First-principles data

Within r2SCAN on HSE06 geometries, a pair made of a vacant Zn site and a substitutional N impurity at the O site in zincite (zinc oxide) (charge +1, spin 1, about C1 symmetry, nucleus: Zn with 3 O at 1.92 to 1.95 Å and 1 N at 2.14 Å, 2.14 Å from the atom with the most spin) is found to have a quadrupole coupling constant of ⁶⁷Zn of 29.9 MHz and a N↑ − N↓ in the atom's Voronoi cell of 0.058 electrons. A C atom (bonded to H, O and 2 C) of gaseous isopropanol (iPrOH) (isolated molecule) was studied in r2SCAN on r2SCAN+rVV10 geometries, where its ground-state Bader charge of C equals 0.55 e and its Bader charge of C with the core hole (hole charge included) equals -0.59 e. Pd on Cu's site in Cu (Fm-3m) was studied in PBEsol (remark: this method missed its lab check), where its elastic dipole P, with Pij = P δij (positive for expansion of the host) equals 4.0 eV. Within harmonic transition-state theory on rev-vdW-DF2, the elementary step *Al(CH3)3Cl + *MoO2Cl → *Al(CH3)2Cl + *MoO2(CH3)Cl on the Mo(110) surface (remark: this method missed its lab check on barriers; a pose with a barely broken bond is lower; a lower minimum lies just before the saddle; only an estimate, as no saddle converged; further bonds break past the saddle) is found to have a base-10 logarithm of the per-site forward rate constant in s⁻¹ at 200 °C and unit coverages of 8.9, a base-10 logarithm of the per-site forward rate constant in s⁻¹ at 300 °C and unit coverages of 9.2 and a base-10 logarithm of the per-site forward rate constant in s⁻¹ at 400 °C and unit coverages of 9.4.